intermetallic Au$_{3}$Ag$_{6}$Sn$_{2}$Bi in P3m1, in the Ni$_{3}$Ag$_{6}$Sn$_{2}$Bi lattice; HSE06 hybrid DFT; calculated electronic band gap 0.00 eV
intermetallic Ru$_{3}$Co$_{3}$Ni in I4mm, biaxially strained by -3% in the (001) plane; DFT (PBEsol); lattice constant a 2.501 Å; lattice constant c 25.38 Å; ρ 11.28 g/cc; mean NN distance 2.477 Å; minimum distance from Ru to its nearest neighbors 2.501 Å; first-shell Ru bond distance (max.) 2.661 Å
Pb$_{2}$ZrTiO$_{6}$ (lead zirconate titanate 50/50) in Pmm2; DFT (PBEsol); formation enthalpy -2.48 eV per atom
CrP (chromium(III) phosphide) in I4$_{1}$md; PBEsol+DMFT; long-time d-shell moment in the paramagnet (maximum over sites) 0.361 Bohr magnetons; maximum equal-time d-shell moment 1.905 Bohr magnetons; quasiparticle mass renormalisation 1.375
Al1 As6 B1 Ga4 in P3m1, biaxially strained by +2% in the (11$\bar{2}$0) plane; HSE06 hybrid DFT; calculated electronic band gap 0.57 eV
Al1 As3 Ga5 Sb3 in P3m1; DFT (PBEsol); formation enthalpy -0.18 eV per atom
calcium niobium bismuth oxide Ca$_{2}$NbBiO$_{6}$ in R3; r2SCAN meta-GGA; direction-averaged hole mass m$_{h}$ (harmonic mean) 1.254 m_0; median of the energy distribution of optical transitions 6.802 eV
scandium platinum phosphide ScPt$_{5}$P in P4/mmm; DFT (PBEsol); compression modulus 234 GPa
intermetallic Ni$_{3}$Ag$_{2}$In in C2; DFT (PBEsol); mean density of states in a window of roughly ±0.2 eV centred on E$_{F}$ 0.772 states/eV per atom
strontium manganese tungsten oxide SrMnWO$_{6}$ in P312; DFT (PBEsol); C44 40.59 GPa; largest atomic spin magnetic moment 2.704 Bohr magnetons; ν$_{VRH}$ 0.310; polycrystalline longitudinal elastic wave velocity v$_{l}$ 5.356 km s⁻¹; polycrystalline shear wave velocity 2.813 km s⁻¹; elastic Debye temperature θ$_{D}$ 396.2 K
marcasite FeS2 in Pnnm; DFT (PBEsol); direction-averaged hole mass m$_{h}$ (harmonic mean) 0.791 m_0
Al2 As3 B3 Sb2 in Imm2, under uniaxial strain of +3% in the [010] direction; SCAN+rVV10; calculated electronic band gap 0.00 eV
SrMnNiGe2 in C2; r2SCAN meta-GGA; mean density of states in a window of roughly ±0.4 eV centred on E$_{F}$ 0.519 states/eV per atom; spin polarisation near the Fermi level -5.32 %; largest atomic spin magnetic moment 3.960 Bohr magnetons; energy per atom referenced to the I$\bar{4}$m2 atomic arrangement 20.10 meV/atom
F3 H3 Mo1 in R3m, external pressure of 8 GPa; DFT-LDA; direction-averaged hole mass m$_{h}$ (harmonic mean) 1.452 m_0
S7 Se1 Sn2 V2 in P3m1, external pressure of 1 GPa; rVV10; lattice constant a 3.552 Å; lattice constant c 22.82 Å; ρ 4.279 g/cc; mean NN distance 2.511 Å; average distance from the V site to its 6 nearest neighbors 2.468 Å
C2 Cd1 N2 Se2 in P2$_{1}$/c; rVV10; formation enthalpy 0.21 eV per atom
intermetallic HfNi$_{2}$Al$_{5}$ in I4/mmm, biaxially strained by -3% in the (001) plane; DFT (PBEsol); atomic volume 13.7 Å³/atom
C$_{8}$H$_{21}$NO$_{4}$Te in P$\bar{1}$; SevenNet-l3i5+D3(BJ) (machine-learned potential); atomic volume 8.4 Å³/atom
Pd3 Se7 Te1 Ti1 in Cm; mBEEF (remark: doubtful: it includes the strain energy of another functional's geometry); formation enthalpy -0.44 eV per atom
intermetallic Sc$_{2}$AuAl$_{3}$ in P3m1; PET-MAD-S 1.6 (machine-learned potential); formation enthalpy -0.64 eV per atom
intermetallic TiV$_{4}$Mo in F$\bar{4}$3m; AM05 (remark: doubtful: the average over energy may be far from the value at the Fermi level itself, and can even change the other way); mean density of states in a window of roughly ±0.2 eV centred on E$_{F}$ 1.614 states/eV per atom
As2 B5 P1 Sb2 in I$\bar{4}$m2; PET-OMAD-S+D3(BJ) (machine-learned potential); atomic volume 14.4 Å³/atom
intermetallic Ag$_{9}$Al$_{5}$Ga in R3; r²SCAN+rVV10; atomic volume 17.7 Å³/atom
As3 B1 In4 Sb2 in R3m; r2SCAN meta-GGA; lattice constant a 4.265 Å; lattice constant c 52.92 Å; ρ 5.607 g/cc; mean NN distance 2.550 Å; minimum distance from Sb to its nearest neighbors 2.284 Å; first-shell Sb bond distance (max.) 2.843 Å
intermetallic Hf$_{4}$Ni$_{3}$ in P6/mmm; MACE-MPA-0 (machine-learned potential) (remark: without LO-TO splitting); highest optical phonon frequency at Γ 210 1/cm
intermetallic Pd$_{3}$Cu$_{2}$ in R$\bar{3}$m; HSE06 hybrid DFT; mean density of states in a window of roughly ±0.2 eV centred on E$_{F}$ 0.472 states/eV per atom
C6 Si5 Sn1 in P$\bar{4}$m2; GFN1-xTB (tight binding); calculated electronic band gap 1.83 eV
Ni5Si in Cmmm, +1.6% biaxial strain in the (001) plane; r2SCAN meta-GGA; net magnetic moment μ 0.29 Bohr magnetons per atom
iron cobalt aluminum carbide Fe$_{2}$CoAlC in P4/mmm, external pressure of 3 GPa; OFR2; net magnetic moment μ 0.40 Bohr magnetons per atom
intermetallic CrFe$_{5}$Al$_{2}$ in I4/mmm, under uniaxial strain of +1.2% in the [001] direction; PBEsol+DMFT; long-time d-shell moment in the paramagnet (maximum over sites) 1.850 Bohr magnetons; maximum equal-time d-shell moment 2.349 Bohr magnetons
Al2 Au3 Ga1 Ti3 Zn3 in P$\bar{1}$, P$\bar{1}$ ordering, 67% unlike pairs; HSE06 hybrid DFT; calculated electronic band gap 0.00 eV
As1 S2 in P6$_{3}$/mmc; HSE06+D3(BJ) (remark: doubtful: it relaxed to a cell whose proportions differ from the given one's by over 8%); formation enthalpy 0.30 eV per atom